rhombohedral AlCuAg$_2$Sc$_4$ in #166 by AM05 -> DOS within ~0.2 eV of E$_F$ 0.892 states/eV per atom
monoclinic C$_4$H$_{21}$NO$_6$ in #11, at 0.5 GPa by HSE06+D3(BJ) -> theoretical band gap 6.21 eV
Sr3Sb2P in P-62m by MACE-MPA-0 (machine-learned potential) -> C$_{44}$ 22.29 GPa, Poisson's ratio (Voigt–Reuss–Hill average) 0.248, speed of sound (longitudinal, polycrystalline) 3.756 km/s, aggregate shear-wave velocity V$_S$ 2.173 km/s, Debye temperature from elastic constants 220.8 K
WGe2 in I4/mmm, +2.4% biaxial strain in the (001) plane by PET-MAD-S 1.6 (machine-learned potential) -> E$_{strain}$ 20.02 meV/atom, mean biaxial stress (tension positive) 8.450 GPa
Mn2Ni3 in I4/mmm by PBEsol (remark: not the ground state; doubtful: it relaxed to a cell whose proportions differ from the given one's by over 8%) -> cell volume per atom 11.3 Å³ per atom
monoclinic VTiHf$_4$N$_4$ in #8 by HSE06 -> DOS within ~0.2 eV of E$_F$ 0.336 states/eV per atom
YSc4Ni5 in P4/mmm by vdW-DF2 (remark: doubtful) -> DOS within ~0.2 eV of E$_F$ 0.641 states/eV per atom
L12 Ir$_3$Ta by r2SCAN -> DOS within ~0.2 eV of E$_F$ 0.315 states/eV per atom, average Fermi velocity 6.595 10⁵ m/s, arithmetic mean of the Voigt and Reuss shear moduli 225.8 GPa, E$_{VRH}$ 557.6 GPa, C$_{11}$ 576.4 GPa, C$_{12}$ 237.7 GPa
hexagonal Al$_2$Li$_3$La in #191 by SOGGA (remark: doubtful: the cells may differ in a second way, such as a distortion that only some of them made, so their differences needn't come from the stated change) -> DOS within ~0.2 eV of E$_F$ 0.706 states/eV per atom
monoclinic MgPbSeTe in #10 by LAK -> theoretical direct band gap 0.862 eV
triclinic ordered Ta$_{1.5}$Nb$_{0.5}$O$_5$ in #1, +3% axial strain in the [100] direction by r2SCAN -> cell length a 5.023 Å, unit-cell parameter b 5.488 Å, lattice constant c 6.852 Å, calculated density 7.731 g/cm³, mean nearest-neighbour distance 1.890 Å, shortest O–neighbor distance in the first coordination shell 1.806 Å
rhombohedral Pb$_6$Si$_3$C in #160 by PBEsol -> cell volume per atom 29.4 Å³ per atom
orthorhombic ZrSO in #62 by r²SCAN+rVV10 -> orientationally averaged effective hole mass (harmonic average) 0.797 m_e
BaCaHgP2 in P1, P1-ordered, unlike-pair fraction 64% by PET-MAD-S 1.6+D3(BJ) (machine-learned potential) -> arithmetic mean of the Voigt and Reuss shear moduli 23.58 GPa, E$_{VRH}$ 60.30 GPa, maximum zone-centre phonon frequency ω$_{max}$ of the modelled cell 298.2 1/cm, energy difference ΔE with respect to the Cmc21 ordered configuration 78.05 meV/atom, Poisson's ratio (Voigt–Reuss–Hill average) 0.279, speed of sound (longitudinal, polycrystalline) 3.739 km/s
triclinic C$_6$H$_{16}$Al$_2$Cl$_4$N$_2$ in #2, at 1.5 GPa by TASK -> theoretical band gap 7.75 eV
monoclinic Lu$_2$OS$_2$ in #14, at 5 GPa by PBEsol -> cell volume per atom 16.9 Å³ per atom
trigonal ordered Cd$_{0.25}$Hg$_{0.75}$S$_{0.625}$Te$_{0.375}$ in #156 by PET-MAD-S 1.6 (machine-learned potential) -> arithmetic mean of the Voigt and Reuss shear moduli 14.44 GPa, E$_{VRH}$ 39.25 GPa, C$_{11}$ 67.12 GPa, C$_{12}$ 38.49 GPa, C$_{13}$ 31.95 GPa, C$_{33}$ 79.38 GPa
tetragonal Al$_3$Ti$_5$ in #140 by PET-OMat-S (machine-learned potential) -> C$_{44}$ 19.10 GPa, Poisson's ratio (Voigt–Reuss–Hill average) 0.335, speed of sound (longitudinal, polycrystalline) 6.406 km/s, aggregate shear-wave velocity V$_S$ 3.191 km/s, Debye temperature from elastic constants 415.8 K
V3IrRh in Cmcm by optPBE-vdW -> DOS within ~0.4 eV of E$_F$ 1.046 states/eV per atom
Sr2AgCd in P21/m by HSE06 -> theoretical band gap 0.00 eV
cubic CoBa$_2$PO$_6$ in #225 by PBEsol+SOC -> magnetic moment 0.40 Bohr magnetons per atom
monoclinic RhFeCaP$_2$ in #5 by MS2 -> DOS within ~0.4 eV of E$_F$ 0.335 states/eV per atom
monoclinic WNiSe$_4$ in #13 by r2SCAN -> cell length a 5.431 Å, unit-cell parameter b 6.979 Å, lattice constant c 6.092 Å, calculated density 8.034 g/cm³, mean nearest-neighbour distance 2.422 Å, angle β between the conventional lattice vectors a and c 91.54 deg
tetragonal AlPt$_2$Mg in #123, [001] axis strained by +1%, remaining dimensions unchanged by r2SCAN -> mean nearest-neighbour distance 2.668 Å, shortest Mg–neighbor distance in the first coordination shell 2.844 Å, maximum distance from Mg to its first-shell neighbors 2.907 Å
tetragonal InLa$_2$O$_2$ in #139, (001) biaxial strain, ε = -0.8% by PET-OMAD-S (machine-learned potential) -> E$_{strain}$ 1.135 meV/atom, mean biaxial stress (tension positive) -0.951 GPa
tetragonal LiZrGe in #139 by r2SCAN -> DOS within ~0.2 eV of E$_F$ 0.360 states/eV per atom
Li2TeCl6 in P-31c by rev-vdW-DF2 -> cell volume per atom 23.4 Å³ per atom
rhombohedral FeLu$_2$LiO$_6$ in #148, 120° spin spiral by PBEsol+U -> theoretical band gap 1.49 eV
orthorhombic Ru$_2$FeNb$_3$Ti$_6$ in #65, -3% axial strain in the [100] direction by HSE06 -> cell volume per atom 15.5 Å³ per atom
L12 InPt$_3$ by MS2 -> DOS within ~0.2 eV of E$_F$ 0.723 states/eV per atom, average Fermi velocity 4.033 10⁵ m/s
orthorhombic Ga$_2$Ca$_2$O$_5$ in #46, -1.2% axial strain in the [010] direction by PBEsol -> E$_{onset}$ (α = 10 μm⁻¹) 4.313 eV, R(589 nm) 12.22 %, real refractive index (589 nm) 2.075, extinction coefficient k at 589 nm 0.000, real refractive index (193 nm) 2.415, extinction coefficient k at 193 nm 0.756
trigonal TiSn$_4$Se$_8$Te$_2$ in #156 by LDA -> DOS within ~0.4 eV of E$_F$ 0.349 states/eV per atom